Computed values

With rev-vdW-DF2+U, we obtain for YSbV2O8 (space group I-4m2) a computed minimum direct band gap of 2.579 eV.
Calculations on orthorhombic HHgOF (space group Pnma, orthorhombic) with r²SCAN yield a ΔEf of -1.06 eV/atom.
With PBEsol, we obtain for cubic La₄O (space group Pm3̄m, cubic) a direction-averaged Drude plasma frequency of 5.022 eV and a direction-averaged resistivity scaling figure of merit (ρ0λ) of 10.36 10⁻¹⁶ Ω m².
With r²SCAN, we obtain for WCo3AlCu (space group I4/mmm) an electronic density of states near the Fermi level (within about 0.4 eV) of 0.659 states/eV per atom, a spin polarization around the Fermi energy of -9.73 % and a max. atomic spin moment ms of 1.633 μB.
Calculations on orthorhombic Zr₄NiCu (space group Cmmm, orthorhombic) with optPBE-vdW yield an electronic density of states near the Fermi level (within about 0.2 eV) of 0.774 states/eV per atom.
With PET-OMat-S (machine-learned potential), we obtain for cubic Mn₂CrSn (space group F4̄3m, cubic) a shear modulus (VRH average) of 34.96 GPa, a polycrystalline Young's modulus (Hill) of 90.94 GPa, a C11 of 90.45 GPa, a C12 of 68.71 GPa, a C44 of 72.33 GPa and a νH of 0.300.
Calculations on CaMnRhP2 (space group I-4m2) (+1% uniaxial strain along [100]) with PBEsol yield an average volume per atom of 15.0 A^3/atom.
Calculations on TaCrSiC3 (space group P3m1) with PET-OMat-S (machine-learned potential) yield a shear modulus (VRH average) of 74.62 GPa, a polycrystalline Young's modulus (Hill) of 193.6 GPa, a C11 of 342.1 GPa, a C12 of 123.1 GPa, a C13 of 81.13 GPa and a C33 of 220.9 GPa.